{"formula": "ZrCo2Ni", "sg": "Cmcm", "xc": "r2SCAN", "largest sphere-integrated spin magnetic moment [μB]": 1.56, "altermagnetic stabilisation energy, min E_other − min E_AM [meV per magnetic atom]": -223}
{"formula": "Ba₈PdZn₂", "sg": "No. 12", "xc": "r2SCAN", "largest sphere-integrated spin magnetic moment [μB]": 0.10}
{"formula": "Al₄Co₅Hf", "sg": "No. 123", "xc": "r2SCAN", "largest sphere-integrated spin magnetic moment [μB]": 1.07}
{"formula": "CuMn₂Pd₆", "sg": "No. 69", "xc": "r2SCAN", "largest sphere-integrated spin magnetic moment [μB]": 4.05}
{"formula": "Mn₃Rb₂S₄", "sg": "No. 72", "xc": "r²SCAN+rVV10", "largest sphere-integrated spin magnetic moment [μB]": 4.07}
{"formula": "La2I5", "sg": "P21/m", "xc": "r²SCAN+rVV10", "largest sphere-integrated spin magnetic moment [μB]": 0.20}
{"formula": "Al₃NbTi₆", "sg": "No. 11", "xc": "r2SCAN", "largest sphere-integrated spin magnetic moment [μB]": 0.97}
{"formula": "ortho-II Ba₄Cu₆O₁₃Y₂", "xc": "r2SCAN", "largest sphere-integrated spin magnetic moment [μB]": 0.47}
{"formula": "AgCoO₈Se₂", "sg": "No. 12", "xc": "r²SCAN+U", "largest sphere-integrated spin magnetic moment [μB]": 2.62}
{"formula": "Fe₁₂Lu₂P₇", "sg": "No. 174", "xc": "r2SCAN", "largest sphere-integrated spin magnetic moment [μB]": 2.70}
{"formula": "AgAs₂O₆", "sg": "No. 15", "xc": "r2SCAN", "largest sphere-integrated spin magnetic moment [μB]": 0.45}
{"formula": "IrSbXeF12", "sg": "Cc", "xc": "r²SCAN+rVV10", "largest sphere-integrated spin magnetic moment [μB]": 0.85, "average spin splitting within 1 eV below the valence band maximum [eV]": 0.001, "avg. spin splitting (CBM to CBM + 1 eV) [eV]": 0.00}
{"formula": "Cu2ZnF6", "sg": "Pnnm", "xc": "r²SCAN+U", "largest sphere-integrated spin magnetic moment [μB]": 0.80, "altermagnetic stabilisation energy, min E_other − min E_AM [meV per magnetic atom]": -5.7}
{"formula": "RbMnH3", "sg": "P63/mmc", "xc": "r2SCAN", "largest sphere-integrated spin magnetic moment [μB]": 3.54, "altermagnetic stabilisation energy, min E_other − min E_AM [meV per magnetic atom]": -43}
{"formula": "MnSe₄SrY", "sg": "No. 11", "xc": "r²SCAN+rVV10", "largest sphere-integrated spin magnetic moment [μB]": 3.90}
{"formula": "Ca2MnIr3", "sg": "R-3m", "xc": "r2SCAN", "largest sphere-integrated spin magnetic moment [μB]": 3.61}